Within DFT (PBEsol), Ge1 Mg4 Se5 (I4/m, No. 87) is found to have a lowest zone-center optical phonon frequency (negative if imaginary) of 74.33 cm-1, a direction-averaged optical dielectric constant of 11.10 and a long-wavelength index of refraction (isotropic average) of 3.332.